MnPd$_{15}$AsS$_{15}$ (space group P1)
functional: DFT (r2SCAN)
ρ: 6.51 g/cm^3
E$_{compound}$ − E$_{competing}$ phases: 40 meV/atom
atomization energy per atom: 3.96 eV per atom

YbPtCu$_{4}$ (space group F$\bar{4}$3m)
functional: DFT (r2SCAN)
total magnetic moment per atom: 0.00 Bohr magnetons per atom

PrNb$_{3}$O$_{9}$ (space group Pna2$_{1}$), (011) facet
functional: DFT (r2SCAN)
specific surface energy: 1.15 J/m²

CsBa$_{2}$ReO$_{6}$ (space group P2$_{1}$/c)
functional: DFT (r2SCAN)
volume: 17.5 Å³ per atom